DFT results

When the band of the rock of CH3 bonded to Si (mixed with the antisymmetric Si-C stretch of CH3 bonded to Si; the 2nd highest in wavenumber of 3 such; one mode per cell) at the reacting site after the step SiMe3(NMe2) → SiMe3* + NMe2* on bare MgO(100) (1.4 nm² cell) is calculated with r2SCAN+rVV10 (remark: not checked against measurements; the product may have lower forms), the infrared intensity (per cell, field normal to the surface) is 0.0 km/mol.
When aqueous-phase SiF₃-SiH₂F (unreacted, with the bond to be attacked shown as a dash) is calculated with B3LYP-D4/C-PCM, the Si-Si distance (bond to the leaving group) is 2.347 Å.
We ran rev-vdW-DF2 on AlHCl₂ surface species on a Ni₂Al₃(10-11) slab with aluminum termination (remark: this method missed its lab check) and found that its adsorption energy (negative if bound) is -2.39 eV and its formation energy (against Al(s), HCl(g) and H2(g)) is -4.06 eV.
We ran PBEsol on the band of the bend of SiH bonded to two Cl and Ge (the higher in wavenumber of 2 such; one mode per cell) at the reacting site after the step SiH2Cl2(g) → SiHCl2* + H* (at the two atoms of one dimer (bare Ge and bare Ge)) on clean Si(001)-2×1 (2.4 nm² cell) (remark: not checked against measurements; the product may have lower forms) and found that its infrared intensity (per cell, field normal to the surface) is 0.3 km/mol.
When the reaction NiCp(NO)* → Ni(NO)* + (Cp)* on Ni-terminated δ-Ni2Si(100) (axes b < a < c) precovered with 13.4 Si per nm² (surface cell area 1.05 nm²) is calculated with optB88-vdW//rev-vdW-DF2 (remark: the same calculation in rev-vdW-DF2 missed its lab check on clean surfaces' barriers; an adsorbed state may be short-lived; the barrier may be too high, as the path starts above the reactants' lowest state; the surface itself rearranges; DFT didn't follow the whole path), the activation barrier from the adsorbed reactant is 1.61 eV.
When the recoil ejection of Cl from the surface of initially bare Ge(100), with buckled dimers (p(2×2)), then modified (added Cl: 3.1 per nm²) (kick along the outward normal to the Cl atom, which has 1 Cl-Ge bond to the surface and is outermost, 1.28 nm² cell at 0 K, one trajectory after a recoil of 4.041 eV) is calculated with r2SCAN molecular dynamics, the force pulling the Cl back (at 13.14 fs) is 2.30 eV/Å, the force pulling the Cl back (at 25 fs) is 1.96 eV/Å, the force pulling the Cl back (at 42.73 fs) is 1.38 eV/Å, the force pulling the Cl back (at 65.66 fs) is 0.65 eV/Å and the force pulling the Cl back (at 92.35 fs) is 0.26 eV/Å.
When SiF₃N(CH₃)₂ on the Si-terminated ZrSi₂(021) surface (axes c < a < b) is calculated with detailed balance with unit sticking on rev-vdW-DF2 (remark: this method missed its lab check on binding energies), the log10 of the desorption rate constant in s⁻¹ (200 °C) is 12.0, the log10 of the desorption rate constant in s⁻¹ (300 °C) is 12.7 and the log10 of the desorption rate constant in s⁻¹ (400 °C) is 13.2.
When an O atom (bonded to 2 In, 1 Ga and 1 Zn; 3.09 Å from the defect) at an O vacancy (charge 0; the missing O was bonded to 1 In, 2 Ga and 1 Zn; nearest metals Ga at 1.5 Å, Zn at 1.8 Å, In at 2.3 Å, Ga at 2.8 Å and Zn at 3.1 Å) in amorphous indium gallium zinc oxide with an atomic ratio of In:Ga:Zn = 1:4:1 is calculated with r2SCAN (remark: not checked against measurements; a learned potential made the glass; with the core hole its sign may differ), the initial-state O 1s binding-energy shift (relative to its element's mean in the defect-free film) is -0.13 eV and the initial-state O 1s binding-energy shift (relative to the same atom without the defect) is 0.16 eV.
We ran r2SCAN on C on O's site in HfZrO4 (space group Pc) (polar orthorhombic phase, Hf and Zr in alternate (001) planes, charge +3, at a 4-fold site of O, C1 symmetry) and found that its mean distance from C to 2 O neighbours (for the defect's C) is 1.394 Å and its net spin moment is 1 μB.
When Rh randomly substituted for Si in RhSi (space group Pnma) (24% of Si sites, equivalent to 12.0 per 100 total lattice sites) is calculated with PBEsol (remark: the lattice partly rebuilt itself on relaxing; a cell changed shape, which a film might not allow; not fully relaxed), the typical distance from Si to the nearest Si is 2.66 Å, the typical distance from Si to the nearest Rh is 2.35 Å and the typical distance from Rh to the nearest Rh is 2.66 Å.
When the adsorbed product of the step (O)2Ti(OiPr)2* + H2O → (O)2Ti(OH)(OiPr)* + iPrOH (earlier: Ti(OiPr)4 binds at O-H and loses OiPr as iPrOH, then the grafted group loses OiPr as iPrOH to another O-H) on surface-hydroxylated anatase TiO₂(001) (4.7 OH_t/nm²) (adsorbed at a surface density of 0.78 × 10¹⁴ per cm²) is calculated with r2SCAN on r2SCAN+rVV10 geometries (remark: the real surface's full reconstruction is left out; the product may have lower forms), the shift of the vacuum level by the adsorbate (relative to the adsorbate-free surface) is -0.29 eV.
We ran HSE06 on a Re(In) center in Al₃InP₄ (space group P-43m) (ordered compound, μi set to the pure elements) (remark: a hybrid suits this metal reservoir poorly; not checked against measurements) and found that its formation energy with Fermi level in mid gap is 2.62 eV, its most stable charge with Fermi level in mid gap is 0.00 e, its formation energy with Fermi level at valence band top (charge +2) is 1.48 eV, its formation energy with Fermi level at valence band top (charge +1) is 1.75 eV, its formation energy with Fermi level at valence band top (charge 0) is 2.62 eV and its formation energy with Fermi level at valence band top (charge -1) is 4.78 eV.